Formula; Space group; Method; Remark; Result; observed
NiPtAu; I4mm; r2SCAN; -; "Ni-projected spin moment magnitude from a calculation with spin-orbit coupling 0.92 μ_B; Pt-projected spin moment magnitude from a calculation with spin-orbit coupling 0.25 μ_B"; -
C6H4N2O6; P21/c; r2SCAN+rVV10; -; "average QTAIM atomic volume of C 8.9 Å3; average QTAIM atomic volume of H 3.4 Å3; average QTAIM atomic volume of O 15.3 Å3; average QTAIM atomic volume of N 6.9 Å3"; -
BaMgPt; P4/nmm; r2SCAN; metallic, and in good metals electrons carry most of the heat; "K/G 2.01; speed of sound (longitudinal) 2.74 km/s; shear sound velocity 1.50 km/s; Debye sound velocity v_D 1.67 km/s; Debye temperature θ_D 166 K; κ_ph,min 0.35 W m⁻¹ K⁻¹"; -
2H-CuScO2; P63/mmc; r2SCAN; -; "single-crystal elastic constant C11 224 GPa; single-crystal elastic constant C12 72.4 GPa; single-crystal elastic constant C13 106 GPa; single-crystal elastic constant C33 394 GPa; single-crystal elastic constant C44 20.8 GPa"; -
LiNdTi2O6; Pmc21; r2SCAN shifted to the HSE06 gap; -; "n_∞ 2.17; ε_∞ 4.71; RI at 589 nm 2.23; Δn (long-wavelength limit) 0.088; optical anisotropy Δn (589 nm) 0.097; Abbe value 26"; -
MgTi₄Rh₅; P4/mmm; r2SCAN; -; mean imaginary part of the interband dielectric function from 800 to 2500 nm 34; -
Sc₆As₂P₃Te; C2/m; r2SCAN; -; "optical reflectivity R at 450 nm 38 %; optical reflectivity R at 550 nm 40 %; optical reflectivity R at 633 nm 39 %; optical reflectivity R at 650 nm 39 %"; -
Ba₆Ga₅N; R3̄c; r2SCAN; -; "elastic shear modulus 17.4 GPa; tensile modulus 43.6 GPa; ν 0.26; crystal density 5.21 g/cm^3; bulk modulus of elasticity 29.9 GPa; universal anisotropy index A^U 0.20"; density 5.21 g/cm³ (trigonal, calculated from X-ray cell)